Crystal & System & Theory & Remark & log10 of the Ru(0001)/SiOCH uptake rate ratio at 250 °C & log10 of the Ru(0001)/SiOCH uptake rate ratio at 350 °C \\
\hline
bare Ru(0001) versus methylated amorphous SiO2 (SiOCH model) with 2.8 Si-CH3 per nm² and 1.4 OH per nm² & initial uptake of bis(ethylcyclopentadienyl)ruthenium after the inhibitor acetylacetone (enol) (100 Pa; a full layer wherever it stays), precursor partial pressure 10 Pa & transition-state theory on rev-vdW-DF2//r2SCAN+rVV10 (no better than guessing on published processes) & this method missed its lab check on sticking probabilities; first steps on ideal surfaces, not a film's selectivity; one patch of a glass that a learned potential made; the slab may have a lower form; this approach missed its lab check on selectivity; uptake on Ru(0001) is rough; uptake on SiOCH may be too high & 12.4 & 9.7 \\